{"formula": "Ca2CrNbO6", "sg": "P21/c", "xc": "HSE06", "remark": "not the ground state", "largest local magnetic moment (spin contribution) [Bohr magnetons]": 2.571}
{"formula": "Mg₂EuH₆", "sg": "P4/mmm, no. 123", "xc": "r2SCAN-L", "largest local magnetic moment (spin contribution) [Bohr magnetons]": 6.570}
{"formula": "FeCs₃Br₅", "sg": "I4/mcm, no. 140", "xc": "TASK", "largest local magnetic moment (spin contribution) [Bohr magnetons]": 3.515}
{"formula": "La2FeCoO6", "sg": "R-3", "case": "(11-20) surface, 10.9 Å film", "xc": "AM05", "largest local magnetic moment (spin contribution) [Bohr magnetons]": 3.404}